Q: What does r2SCAN+rVV10 give for neodymium-doped wurtzite GaN (4.17% of cation sites) (stress-free, one quasi-random Ga46Nd2N48 cell, uniform polarization reversal through the layered hexagonal structure)?
A: The average relative displacement of anions and cations on polarization reversal is 1.279 angstrom and the effective charge per anion over the polarisation reversal path is -2.97 e.

Task: estimate the RPBE on rescaled rev-vdW-DF2 geometries result for As in place of one Ni atom 5.0 Å below the Ni/Si-terminated NiSi(010) surface (axes b < a < c) (remark: the same calculation in rev-vdW-DF2 missed its lab check on pure metals).
Answer: formation energy of substitutional As on the Ni site relative to AsH3(g) − 3/2 H2(g) and ferromagnetic Ni(s) 3.05 eV